Simulation summary

Crystal, Space group, System, Method, Remark, Result
cobalt nickel boride (CoNi₂B), "Cmcm, no. 63", -, DFT (PBEsol), -, bulk modulus 248 GPa
SrScSn intermetallic, "P4/nmm, no. 129", "(100) face, slab thickness = 9.5 Å", MS1, doubtful: it includes the strain energy of another functional's geometry, surface energy 0.86 J/m2
YSb₄Te₇, "P-3m1, no. 164", "Nb-on-Sb substitution (Nb_Sb) (6-fold site), substituted fraction x = 1/12", vdW-DF3-opt2, -, density of states within about 0.4 eV of the Fermi level 0.582 states/eV per atom
NbWMo₄ intermetallic, "Cmm2, no. 35", "(100) face, slab thickness = 6.3 Å", mBEEF, -, density of states within about 0.2 eV of the Fermi level 0.946 states/eV per atom